First-principles data

PBEsol on r²SCAN+rVV10 geometries predicts that a free-standing (001) film of 6 cation layers cut from monoclinic (P21/c) ZrO2 (2×1 cell, bare, doped with 1 Nb for Zr and 1 N for O per 54 Å² cell, dopants in the middle layers) (remark: not checked against measurements) has an E_sol, Nb from monoclinic NbON, monoclinic ZrO₂ given off of 0.558 eV per Nb and a magnitude of the change in the vacuum-level step ΔE_vac due to doping of 0.16 eV.